Calculated properties

[rev-vdW-DF2] W(110) with adsorbed CO (remark: this method missed its lab check on binding energies): harmonic free energy of adsorption at 10 Pa (200 °C) = -0.87 eV, harmonic free energy of adsorption at 10 Pa (300 °C) = -0.63 eV, harmonic free energy of adsorption at 10 Pa (400 °C) = -0.39 eV